Calculated properties

[PBEsol on HSE06 geometries] cubic Y2O3 [Ia-3], F on O's site next to N on O's site, charge -1, spin 1/2, about C1 symmetry, nucleus: Y with 6 O at 2.24 to 2.38 Å, 3.82 Å from the atom with the most spin (remark: hardly checked against measurements for such a metal; this charge is never the stable one; the orbital term is left out, and may be large; the isotropic part lacks core polarization): isotropic ⁸⁹Y hyperfine coupling a = -26.4 MHz, axial ⁸⁹Y hyperfine coupling b (A∥ = a + 2b) = -2.53 MHz
[DFT-HSE06] ordered Hf0.5Zr0.5O2 [Pc], W_Hf-Y_Zr complex, polar orthorhombic phase, Hf and Zr in alternate (001) planes, charge -1, spin 1, about C1 symmetry, nucleus: Y with 8 O at 2.18 to 3.06 Å, part of the defect, 3.74 Å from the atom with the most spin (remark: hardly checked against measurements for such a metal; the isotropic part lacks core polarization): isotropic ⁸⁹Y hyperfine coupling a = -0.20 MHz, axial ⁸⁹Y hyperfine coupling b (A∥ = a + 2b) = -0.10 MHz